crystal & case & functional & remark & result \\
\hline
SiCl$_4$ adsorbed on the Si-terminated (10$\bar{1}$1) surface of hexagonal MoSi$_2$ & - & rev-vdW-DF2 & - & ΔZPE of adsorption 0.02 eV; net Bader charge of the adsorbate -0.04 e; adsorption-induced work function change at a coverage of one adsorbate per 1.07 nm² -0.13 eV; highest adsorbate normal-mode frequency (harmonic approximation) 595 cm^-1 \\
Ru(chd)(CO)3 adsorbed on Ru(10-11) & chd: 1,3-cyclohexadiene & rev-vdW-DF2 & some starts fell apart, so it may be short-lived & ΔZPE of adsorption -0.15 eV; net Bader charge of the adsorbate -1.35 e; adsorption-induced work function change at a coverage of one adsorbate per 1.59 nm² -0.40 eV; highest adsorbate normal-mode frequency (harmonic approximation) 3078 cm^-1 \\